Calculated properties

## TaNbW6 [Imm2, No. 44], (010) face, slab thickness = 6.7 Å
HSE results
density of states within about 0.2 eV of the Fermi level: 0.699 states/eV per atom

## TiSn3S2Se6 [P3m1], Zr substituting for Ti, 1 in 4
optB88-vdW results
remark: doubtful: it includes the strain energy of another functional's geometry
substitution energy: -0.9 eV

## CuAsF5 [C2/c, No. 15], 2D slab, 2-layer slab
r2SCAN+D4 results
remark: not the ground state
ionization potential: 8.3 eV

## SrCaAuAl [Amm2, No. 38], (110) face, slab thickness = 10.9 Å
LDA results
work function: 3.3 eV

## Rh2Cu2Zn3 [R-3m, No. 166], (0001) face, slab thickness = 6.0 Å
LDA results
remark: doubtful: it includes the strain energy of another functional's geometry
surface energy: 2.2 J/m²

## Ta2Pt4Ni3 [C2/m, No. 12], (001) face, slab thickness = 22.6 Å
r²SCAN results
density of states within about 0.2 eV of the Fermi level: 0.763 states/eV per atom

## KMnSb [P4/nmm, No. 129], (100) face, slab thickness = 9.1 Å
GGA-PBEsol results
remark: not the ground state
density of states within about 0.2 eV of the Fermi level: 0.792 states/eV per atom
spin polarisation near the Fermi level: 4.59 %
largest spin moment on one atom: 3.428 μB

## In5Ga3P4As4 [R3m], neutral P vacancy (site 1 of 4), 48-atom cell, from the pure elements
r²SCAN results
formation energy: 2.9 eV

## CdZn3S3Se [P3m1, No. 156], point defect Hg_Cd (next to 4 S), 1 in every 8 substituted
GGA-PBEsol results
substitution energy: 0.9 eV

## La5Ag4Cu [P4/mmm, No. 123], (110) face, slab thickness = 7.8 Å
r²SCAN results
density of states within about 0.2 eV of the Fermi level: 1.018 states/eV per atom

## RuSb [Pnma, No. 62], (010) face, slab thickness = 5.7 Å
PET-OMat-S (machine-learned potential) results
surface energy: 1.5 J/m²

## Ta2WAl [P4/mmm, No. 123]
LDA results
density of states within about 0.4 eV of the Fermi level: 0.610 states/eV per atom

## Pb4Se3Te [Cmmm, No. 65], neutral point defect Pb_i, 32-atom supercell
HSE results
calculated gap between filled and empty levels: 0.020 eV

## plutonium dihydride [Fm-3m, No. 225], neutral point defect V_Pu, 24-atom supercell
r2SCAN+SOC results
remark: not the ground state
density of states within about 0.4 eV of the Fermi level: 0.544 states/eV per atom
net spin moment of the cell: 36.86 μB
largest spin moment on one atom: 5.154 μB
largest orbital moment on one atom, in size: 1.368 μB

## NbMo3As6 [Cm, No. 8], neutral point defect Nb_Mo (next to 6 As), 30-atom supercell
r²SCAN results
density of states within about 0.4 eV of the Fermi level: 0.413 states/eV per atom

## AgCo2NiF8, (010) thin film, about 10 Å thick, orientation given in the ordered crystal's axes, with hydrogen in place of the outermost fluorine
GGA-PBEsol results
work function: 5.1 eV

## Ti2Ga [Cmcm, No. 63], (001) face, slab thickness = 4.5 Å
GGA-PBEsol results
density of states within about 0.2 eV of the Fermi level: 1.674 states/eV per atom

## La3Y2LuO9 [P3m1, No. 156], neutral point defect V_Y (site 1 of 2), 30-atom supercell
r²SCAN results
remark: doubtful: the moment doesn't fit the electron count, so bands are partly filled on this k-mesh
net spin moment of the cell: 2.899 μB
largest spin moment on one atom: 0.490 μB

## CaFeCoC2 [I-4m2, No. 119], point defect Sr_Ca, 1 in every 5 substituted
TM results
remark: doubtful: it includes the strain energy of another functional's geometry
substitution energy: 0.3 eV

## SnSi2Ge3 [C2/m, No. 12], (110) face, d_slab = 7.9 Å, hydrogen termination
LAK results
electron affinity: 3.2 eV

## Mg2Au3Bi [P4/mmm, No. 123], point defect As_Bi, 1 in every 4 substituted
r²SCAN results
substitution energy: 0.5 eV

## Sb6STe8 [Cm, No. 8], 2D slab, 2-layer slab
rVV10 results
calculated smallest direct gap: 0.411 eV

## Sr2Zn2BiAsF2 [Imma]
r²SCAN results
calculated band gap: 0.6 eV

## ErAu2In [Fm-3m, No. 225], (110) face, slab thickness = 4.9 Å
GGA-PBEsol results
mean distance to the nearest neighbour: 2.898 Å
distance between the film's outermost nuclei: 2.532 Å
shortest distance between two atoms: 2.891 Å